{"compound": "AlB2-type scandium diboride", "method": "DFT-r2SCAN", "DOS within ~0.2 eV of EF [states/eV per atom]": 0.281, "⟨vF⟩ [10⁵ m/s]": 6.315}
{"compound": "niobium monosulfide", "space_group": "#109", "method": "DFT-r2SCAN", "DOS within ~0.2 eV of EF [states/eV per atom]": 0.544, "⟨vF⟩ [10⁵ m/s]": 4.731, "G_VRH [GPa]": 102.3, "aggregate Young's modulus Y (VRH) [GPa]": 260.0, "relative energy E_rel vs. the NiAs-type polymorph [meV/atom]": -10.96, "Poisson's ratio (Voigt–Reuss–Hill average)": 0.271}
{"compound": "Ir₈Ta", "space_group": "#139", "method": "SG4", "DOS within ~0.2 eV of EF [states/eV per atom]": 0.860}
{"compound": "Sn₂Cu₂Y", "space_group": "#129", "system": "+2% equibiaxial strain in (001), other strain components zero", "method": "r2SCAN+D3(BJ)-ATM", "remark": "doubtful", "DOS within ~0.2 eV of EF [states/eV per atom]": 0.303}
{"compound": "PdPt₂Se₆", "space_group": "#162", "system": "+2.25% [11-20]/[1-100] shear strain", "method": "rev-vdW-DF2", "DOS within ~0.2 eV of EF [states/eV per atom]": 0.274, "total energy per atom referenced to zero strain [meV/atom]": 1.684, "shear stress τ [GPa]": 1.156}
{"compound": "Ni₆CuW", "space_group": "#123", "method": "DFT-HSE06", "DOS within ~0.2 eV of EF [states/eV per atom]": 0.397}
{"compound": "YCaSe₂", "space_group": "#166", "method": "DFT-HSE06", "DOS within ~0.2 eV of EF [states/eV per atom]": 0.309, "⟨vF⟩ [10⁵ m/s]": 7.191}
{"compound": "IrCu7", "space_group": "P4/mmm", "system": "+5.4% shear strain between [100] and [001]", "method": "vdW-DF-C09", "DOS within ~0.2 eV of EF [states/eV per atom]": 0.451}